Simulation summary

crystal  symmetry  system  experiment  functional  remark  ionization energy [eV]
CrSiTe3  -  ultrathin sheet  -  HSEsol  -  5.46
CdZnCl4  C2/m  sheet, 2 layers  -  RPBE+D3  -  7.75
SrAl2Si2  P-3m1  (10-11) surface, 6.5 Å film  -  PBE  -  4.13
Ba2LaNbO6  C2/m  (010) surface, 12.3 Å thick layer  -  PBE  -  4.95
CuTe2Cl  P2_1/c  ultrathin sheet, 1 layer thick  -  LDA  -  5.29
In3Se2S  Cm  ultrathin sheet, 1 layer thick  -  optB88-vdW  doubtful  6.27
KBiS2  R-3m  (11-20) surface, 4.2 Å film  -  PBE  -  4.55
B2 CsCl  -  (110) surface, 17.2 Å thick layer  CsCl (Pm-3m): ionisation energy 7.71 eV (photoelectric threshold)  HSE06@PBE  -  6.44